Calculated properties

monoclinic Sb2Se3 in P2_1/c
functional: HSE06 hybrid DFT
calculated least direct gap: 1.62 eV
calculated band gap with spin-orbit coupling: 1.41 eV
calculated least direct gap with spin-orbit coupling: 1.57 eV
experimental value: Sb2Se3 (Pnma): smallest direct gap 1.22 eV, band gap 1.2 eV (300 K)